Compound, Space group, System, Theory, Workfunction [eV]
Pt7Ni4, P-1, "(100) surface, 9.1 Å film", BEEF-vdW, 5.49
C2N2Ti3V (010) surface, No. 8, film thickness 4.5 Å, HSE06, 3.72
GePt2Sn (100) surface, No. 59, film thickness 7.9 Å, rVV10, 4.80
Ag3GaMgZn (100) surface, No. 11, film thickness 14.8 Å, HSE06, 4.07
AsCuMg (10-10) surface, No. 186, film thickness 14.2 Å, PBEsol, 4.63
Co4IrRh2 (100) surface, No. 12, film thickness 4.2 Å, HSE06, 4.39
KSmF4, Pnma, "(001) surface, 7.7 Å film", PBEsol, 4.48
Rh5V4, -, "(100) thin film, ~8 Å thick ({110} of the parent cubic lattice), outermost Rh replaced by Ru", HSE12, 3.84